rev-vdW-DF2 gives single-atom Si adsorbate on the mixed Al+Sc termination of Al3Sc(111) a net Bader charge on the adsorbate of -1.56 e, a work function change on adsorption (one adsorbate per 1.16 nm²) of 0.01 eV and a highest harmonic wavenumber of the adsorbate of 237 cm-1.
r2SCAN meta-GGA predicts that Ni at the fcc Cu Σ5 (210)[001] symmetric tilt GB (solute replacing Cu at 1.1 Å from the GB plane, coverage of 1 atom per 0.86 nm²) (remark: this method missed its lab check) has a segregation energy from a substitutional site in bulk Cu (negative if bound) of 0.13 eV.
RPBE//r2SCAN+rVV10 predicts that the ligand transfer O* + BF3 → O-BF2* + F*, which hands F to a top Hf atom (originally bonded to 6 O) on m-HfO2(-111), clean surface (1.31 nm^2 surface supercell) (remark: not checked against measurements; a higher saddle may lie on the way; the saddle covers only a later part of the step; the saddle covers only part of the step) has a reverse barrier of 0.05 eV.
PBEsol + transition-state theory with r2SCAN vibrations gives the Si adatom on Si-terminated fluorite CoSi2(311) (unreconstructed surface, lowest-energy termination) (remark: the same calculation in r2SCAN missed its lab check on pure metals' adatoms; the vibrations may not be converged with the k-points; this ideal face wouldn't be stable in equilibrium) a log10 of the defect's own diffusion coefficient in cm²/s at 300 °C (across [0-11]) of -7.5.
HSE06 hybrid DFT predicts that the F–F complex (F_i–F_O) in monoclinic zirconium oxide (lowest-energy structure taken separately for each charge) (remark: the supercell may bias an open shell's anisotropy; not checked against measurements) has a change in formation energy at a hydrostatic volume change of -1.5% (charge +1, Fermi level at the valence band top) of 66 meV, a change in formation energy at a hydrostatic volume change of +1.5% (charge +1, Fermi level at the valence band top) of -69 meV, a change in formation energy at -2% biaxial strain in the (001) plane (charge +1, Fermi level at the valence band top) of -85 meV, a change in formation energy at +2% biaxial strain in the (001) plane (charge +1, Fermi level at the valence band top) of 39 meV, a change in formation energy at -1% strain under uniaxial stress along [100] (charge +1, Fermi level at the valence band top) of -25 meV and a change in formation energy at +1% strain under uniaxial stress along [100] (charge +1, Fermi level at the valence band top) of 23 meV.
r2SCAN meta-GGA gives the W interstitial in cubic dysprosium(III) oxide (remark: the spin is unsure; a lower state may be missing) a unpaired electrons (charge +6) of 0.0, a unpaired electrons (charge +5) of 1, a unpaired electrons (charge +4) of 2, a unpaired electrons (charge +3) of 3, a unpaired electrons (charge +2) of 2 and a unpaired electrons (charge +1) of 1.
ωB97M-V//ωB97X-D3(BJ) gives the protonolysis channel of the gas-phase WCl5 + (CH3)2NNH2 reaction leading to W(CH3N(CH3)NH)Cl4 + HCl (remark: this method missed its lab check on transition metals' reaction enthalpies; strong spin-orbit coupling is left out) a reaction enthalpy at 298 K of -67.1 kJ/mol, a Gibbs energy of reaction at 100 °C and 1 bar of -56.4 kJ/mol, a Gibbs energy of reaction at 200 °C and 1 bar of -53.7 kJ/mol, a Gibbs energy of reaction at 300 °C and 1 bar of -51.1 kJ/mol and a Gibbs energy of reaction at 400 °C and 1 bar of -48.8 kJ/mol.
scalar-relativistic MP2 predicts that an isolated system of one neutral chlorine atom and one neutral bromine atom (lowest state identified, atoms colliding head-on, vs. initial relative kinetic energy) (remark: not checked against measurements) has a distance of closest approach (at 1000 eV) of 0.526 Å.
r2SCAN ΔSCF on r2SCAN+rVV10 geometries gives a C atom (bonded to 2 H and 2 C; one of 2 alike) of intact adsorbed tricarbonyl(1,3-cyclohexadiene)ruthenium on bare Ru(0001) surface (adsorbate coverage of 0.99 per nm²) (remark: its lab check passed, but had no case like this; at best metastable, as a reacted form is lower; a charge-transfer final state, so the main line may lie higher) a core-level C 1s binding energy (from the Fermi level, calibrated to one measured line) of 284.68 eV.
B2GP-PLYP-D3(BJ)//ωB97X-D3(BJ) gives gaseous Ni(CO)2(NCMe) (name: (acetonitrile)dicarbonylnickel) (remark: not checked against measurements) an adiabatic electron affinity of 0.27 eV and an anion vertical detachment energy of 1.06 eV.
transition-state theory on CCSD(T)//PBE0-D3(BJ) predicts that the gas-phase reaction ZnMe(NEt2) → ZnMe(NHEt) + C2H4 (remark: not checked against measurements) has a log10 of the high-pressure rate constant in s⁻¹ (200 °C) of -15.8, a log10 of the high-pressure rate constant in s⁻¹ (300 °C) of -10.7 and a log10 of the high-pressure rate constant in s⁻¹ (400 °C) of -7.0.
r2SCAN+rVV10 gives one Mo atom on free-standing pristine monolayer 1T-SnS2 (where it lands) (remark: the spin state depends on the k-mesh) a Hirshfeld moment of Mo of 1.93 μB and a net spin moment of 4 μB.
HSE06 ΔSCF on r2SCAN+rVV10 geometries predicts that an N atom (in C4H12NSi; bonded to 2 C and Si, and to Si of the surface) of reacted SiMe2(NMe2)2 (split into C4H12NSi (on Ge and Si) and C2H6N (on Si)) on clean Si0.5Ge0.5(100)-p(2×2) with buckled dimers (adsorbate coverage of 0.82 per nm²) (remark: not checked against measurements; one random arrangement of the alloy; other products may be lower) has a core-level N 1s binding-energy shift (relative to N bonded to 2 C and Si in gaseous SiMe2(NMe2)2) of 1.51 eV.
transition-state theory on r2SCAN+rVV10 predicts that the etch step *MoF4 + *F → MoF5(g) (the Mo is an adatom, and takes F from the terrace) on Mo(110) with 0.9×10¹⁴ F/cm² on its terrace (1.12 nm^2 surface supercell) (remark: not checked against measurements; the products lie above the transition state) has a log10 of the rate constant of crossing the barrier in s⁻¹ (25 °C) of -5.0, a log10 of the rate constant of crossing the barrier in s⁻¹ (250 °C) of 2.4 and a log10 of the rate constant of crossing the barrier in s⁻¹ (600 °C) of 6.3.
r2SCAN with a full core hole gives an O atom (neighbours Zn at 1.85 Å (which has 3 O), Ga at 1.90 Å (4 O), In at 2.12 Å (3 O); 2.68 Å from the defect) at an O vacancy (charge 0; the missing O was bonded to 2 In and 1 Zn; nearest metals In at 2.1 Å, In at 2.2 Å, Zn at 2.5 Å, Zn at 2.8 Å and Zn at 3.6 Å) in amorphous InGaZnO4 of low density (4.75 g/cm³) (remark: such values missed their lab check; a learned potential made the glass) a shift of the onset of the O K-edge absorption (relative to the same atom without the defect) of -0.48 eV and a shift of the centroid of the O K-edge absorption (relative to the same atom without the defect) of -0.21 eV.
RPBE//rev-vdW-DF2 predicts that the reaction Ni(cyclo[CCHCHCHCH])(Cp)* → Ni(Cp)* + cyclo[CCHCHCHCH]* on Ni(111) (remark: this method puts whole depositions too far uphill) has a reaction energy (each species adsorbed separately) of 0.42 eV.